First-principles data

H-passivated Si0.5Ge0.5(100)-2×1 (one H on every dimer atom) after an uptake of 1.6 HF/nm², recoil ejection of F from the surface, T = 0 K, cell area A = 1.22 nm², E_recoil = 7.8 eV, outward and ⊥ surface, F bound to 1 surface Si, height −0.23 Å relative to the topmost atom, single trajectory by r2SCAN molecular dynamics => attractive force drawing F back to the surface after 6.25 fs 3.70 eV/Å, attractive force drawing F back to the surface after 13.4 fs 3.22 eV/Å, attractive force drawing F back to the surface after 20.38 fs 2.61 eV/Å, attractive force drawing F back to the surface after 30.88 fs 1.92 eV/Å, attractive force drawing F back to the surface after 42.88 fs 0.94 eV/Å, attractive force drawing F back to the surface after 56.38 fs 0.51 eV/Å
tetragonal SrTiO3, Ti vacancy, charge -1, spin 1/2, about C1 symmetry, nucleus: Sr with 12 O at 2.50 to 2.94 Å, 2.5 Å from the atom with the most spin by PBEsol on HSE06 geometries (remark: this charge is never the stable one; the state is in doubt; some of the distortion may be the host's own) => N↑ − N↓ in the atom's Voronoi cell 0.001 electrons
a free-standing (001) film of 6 cation layers cut from polar orthorhombic (Pca21) HfO2, polar axis c, with 2 × (O replaced by 2 F) on each face per 26 Å² cell, faces named by its polarization as cut by r2SCAN+rVV10 (remark: not checked against measurements; the film left that phase as it relaxed, and what it became depends on the search) => layer-resolved ECoN, cation layer 1 from the positive (P+) polar surface 6.9, layer-resolved ECoN, cation layer 2 from the positive (P+) polar surface 6.8, layer-resolved ECoN, cation layer 3 from the positive (P+) polar surface 6.8, layer-resolved ECoN, cation layer 4 from the positive (P+) polar surface 6.8, layer-resolved ECoN, cation layer 5 from the positive (P+) polar surface 6.8, layer-resolved ECoN, cation layer 6 from the positive (P+) polar surface 6.9
a 5-layer stack of MoS2 in AbA CaC BcB CbC BcB stacking, sites lettered from the bottom, anions in capitals by optB86b-vdW (remark: not checked against measurements) => interlayer distance between the facing atomic planes of layers 1 and 2 from the bottom 3.037 Å, interlayer distance between the facing atomic planes of layers 2 and 3 from the bottom 3.036 Å, interlayer distance between the facing atomic planes of layers 3 and 4 from the bottom 3.059 Å, interlayer distance between the facing atomic planes of layers 4 and 5 from the bottom 3.060 Å
a 5-atom Pt cluster on Ag(111), lowest form found, unreacted with the surface by PBEsol (remark: the same calculation in r2SCAN+rVV10 missed its lab check; a larger cell may hold a lower, longer shape; rests on an intact structure that is metastable against reacting with the surface) => energy gain per atom on clustering of isolated adatoms (positive if clustering is favourable) 0.87 eV, E_detach (one atom to an isolated adatom) 1.42 eV, formation energy per atom relative to the bulk metal 1.29 eV, energy to split into supported clusters of 3 and 2 atoms 1.82 eV
amorphous In-Ga-Zn oxide (In:Ga:Zn = 2:1:1), O atom (bonded to 3 In and 1 Zn; 2.94 Å from the defect) at an O vacancy holding one H (charge -1; as H on metal; the missing O was bonded to 1 In, 1 Ga and 2 Zn; nearest metals In at 1.8 Å, Zn at 2.0 Å, Zn at 2.3 Å, Ga at 2.7 Å and Ga at 3.5 Å) by r2SCAN (remark: not checked against measurements; a learned potential made the glass; it may ionize in a larger cell; metals trap two of the electrons, and in HSE06 such forms are almost never as stable as charge +1; without the cell's charged background, about 0.2 eV higher per unit of positive charge; with the core hole its sign may differ) => O 1s binding energy shift in the initial-state approximation, relative to the O mean in the pristine film -0.17 eV, O 1s binding energy shift without final-state effects, relative to the same atom in the absence of the defect -0.25 eV
near-interfacial H_i defect in an a-HfO2/a-Al2O3 stack, z = 0.3 Å into a-Al2O3 (z = 0 at interface 2), nearest bonded atoms 1 O at q = +1 and 2 Hf at q = -1 by TASK (remark: one site in one model; not converged with the cell's size; its depth differs with its charge; the same calculation in HSE06 missed its lab check) => (+1/-1) charge transition level above the a-HfO2 VBM 2.84 eV
Si, substitutional Fe dopant, charge -1, spin 5/2, about Td symmetry, nucleus: Si with 4 Si at 2.35 to 2.36 Å, 7.7 Å from the atom with the most spin, mean of 12 alike by HSE06 (remark: the isotropic part lacks core polarization) => ²⁹Si isotropic hf coupling (Axx + Ayy + Azz)/3 -0.97 MHz, anisotropic HF interaction constant b for ²⁹Si (defined by A∥ = a + 2b) -0.20 MHz
bare TiN(100), reaction RuCp2 → Ru(C5H5)* + C5H5* (dissociative adsorption), 1.16 nm² cell by r2SCAN+rVV10 (remark: its electronic state is in doubt) => zero-point energy correction to the adsorption energy before reaction 0.00 eV
breakup of the free negative ion NSi2H6⁻ into SiH3NSiH2 and H⁻ fragments, parent molecule: disilylaminyl radical by ωB97M-V//ωB97X-D3(BJ) (remark: not checked against measurements) => dissociation energy D_0 3.93 eV
gaseous W(CO)2(N2), name: dicarbonyl(dinitrogen)tungsten by ωB97M-V//ωB97X-D3(BJ) => ground-state spin multiplicity (2S + 1) 1
θ-Al2O3, N–vacancy defect pair (N_O–V_Al), charge +3, at a 3-fold site of O, Cs symmetry, local vibrational mode: the 2nd highest of 2 by HSE06 at r2SCAN's lattice (remark: its lab check passed, but had no case like this) => vibrational frequency in the harmonic approximation 1163 cm^-1
Cl/Ge(111), reaction SiH2(g) + Cl* → SiH2Cl* (insertion in a surface bond) at a surface Ge atom, 1.25 nm² surface cell by rev-vdW-DF2//r2SCAN+rVV10 (remark: not checked against measurements; a structure isn't fully relaxed) => binding energy before reaction (negative if bound) -0.45 eV
a-InGaZnO4 at a low density of 5.24 g/cm³, In atom (with a share of the trapped electrons; neighbours O at 2.10, 2.12 and 2.15 Å; nearest metal Ga at 2.60 Å; 4.62 Å from the defect) at interstitial H (charge -1; as a hydroxyl; nearest metals Ga at 2.5 Å, In at 2.6 Å, In at 2.8 Å, In at 2.8 Å and In at 3.1 Å) by HSE06 on r2SCAN geometries (remark: such values missed their lab check, which had only other elements; a learned potential made the glass; metals trap two of the electrons, and in HSE06 such forms are almost never as stable as charge +1) => indium-115 quadrupolar coupling C_Q -351 MHz, EFG asymmetry parameter η 0.78
wurtzite Al0.67Sc0.33N with Gd on 4.17% of the cation sites, stress-free, one quasi-random Al30Sc16Gd2N48 cell, single domain by PBEsol (remark: the same calculation in r2SCAN+rVV10 missed its lab check) => d33 33.7 pm/V, d31 -12.1 pm/V, d15 -2.7 pm/V, effective piezoelectric coefficient d33,f of a clamped film along c 15.76 pm/V
two-atom system of uncharged Si and Pt in free space, unrestricted formalism, lowest electronic state obtained by scalar-relativistic r2SCAN => ⟨S²⟩ value at R = 0.6 Å 2.01, ⟨S²⟩ value at R = 0.7 Å 2.01, ⟨S²⟩ value at R = 0.8 Å 2.01, ⟨S²⟩ value at R = 0.9 Å 2.05, ⟨S²⟩ value at R = 1 Å 2.01, ⟨S²⟩ value at R = 1.1 Å 2.01
the gas-phase insertion B(CH3)3 + SiH2 → CH3B(CH3)SiH2CH3 by ωB97X-D3(BJ) => reacting B-C bond length in reactant 1 1.58 Å, Mayer bond order (MBO) of the reactive B–C bond in the first reactant 1.19, net charge on the B atom in reactant 1 by Hirshfeld partitioning 0.20 e
reaction 12 Mo(s) + chd(g) → 6 Mo2C(s) + 4 H2(g), chd: 1,3-cyclohexadiene by optB88-vdW//rev-vdW-DF2 (remark: not checked against measurements) => reaction energy (electronic) -3.42 eV, ΔG at 200 °C with each gas at 1 bar -5.94 eV, ΔG at 300 °C with each gas at 1 bar -6.26 eV, ΔG at 400 °C with each gas at 1 bar -6.61 eV
a free-standing (0001) film of 2 cation layers cut from wurtzite (P63mc) GaN, 2×2 cell, with 3 × (F⁻ added on the positive face and H⁺ added on the negative face) per 35 Å² cell by PBEsol on r2SCAN+rVV10 geometries (remark: not checked against measurements) => specific surface energy (mean of both faces, relative to the crystal and free HF at 0 K) 0.14 J m⁻², total energy referenced to the bulk P63mc wurtzite crystal and isolated HF molecules (T = 0 K) 77.4 meV per cation
near-interfacial H_i defect in an a-Al2O3/a-InGaZn4O7 stack, 2.1 Å into the amorphous InGaZn4O7 from interface 2, bonded to 1 O at charge +1, bonded to 1 O at charge -1, Fermi level at the VBM of amorphous InGaZn4O7, against H2 molecules by HISS (remark: one site in one model; includes a wider rearrangement of the stack; the H stays a proton, with its electrons on the stack's own atoms; not converged with the cell's size; its depth differs with its charge; not checked against measurements) => defect formation energy E_f for q = -1 4.16 eV
an adlayer of atomic Cl on Si-terminated ZrSi2(021) (axes c < a < b), 0.92 nm² cell by harmonic free energies on RPBE//rev-vdW-DF2 (remark: not checked against measurements; rough, and ignores reactions; a lower bound, as no denser layer was counted) => thermodynamic equilibrium coverage (T = 200 °C, p = 10 Pa Cl2) 9.8 per nm², thermodynamic equilibrium coverage (T = 300 °C, p = 10 Pa Cl2) 9.8 per nm², thermodynamic equilibrium coverage (T = 400 °C, p = 10 Pa Cl2) 9.8 per nm²
InAs (F-43m) with Si on 3.7% of the As sites (6.6×10²⁰ cm⁻³), periodic array of neutral dopants, at the undoped r2SCAN+rVV10 lattice, no spin-orbit coupling by TASK on r2SCAN geometries (remark: the same calculation in HSE06 missed its lab check) => calculated hole-induced band gap change in the pristine host (jellium model, equal carrier density) 0.014 eV, shift of the absorption edge to higher energy in the dopant-free host with the same number of holes in jellium 0.416 eV, hole optical effective mass (undoped host, same hole concentration, jellium background) 0.467 m_0, unscreened free-carrier plasma energy of the dopant-free host under p-type jellium doping to the same carrier concentration 1.39 eV
gas-phase dissociation SbH2(OMe) → SbH(OMe) + H by r2SCAN-D4//ωB97X-D3(BJ) (remark: not checked against measurements) => bond dissociation energy (BDE) at 0 K 2.66 eV
orthorhombic antipolar HfO2 (space group No. 61, Pbca) containing uncompensated oxygen vacancies on 4.69% of the O sublattice, Hf32O61 cell at its equilibrium lattice parameters by r2SCAN+rVV10 (remark: not checked against measurements) => relative energy (polar Pca2_1 phase = 0) -19.7 meV per formula unit